Simulation summary

HgIBr [Cmc21] / r2SCAN+rVV10 / E_form -0.43 eV atom⁻¹